Simulation summary

Within rev-vdW-DF2, CaPtGe (calcium platinum germanide) in P63/mmc (remark: doubtful: it includes the strain energy of another functional's geometry) is found to have a formation energy per atom of -0.82 eV/atom.